Simulation summary

Cu3 Pt4 in I4/mmm, (100) slab, 6.8 Å thin film by HISS → work function 4.8 eV
Au3 In1 Sb2 in I4/mmm, (110) slab, 8.4 Å thin film by vdW-DF → work function 4.4 eV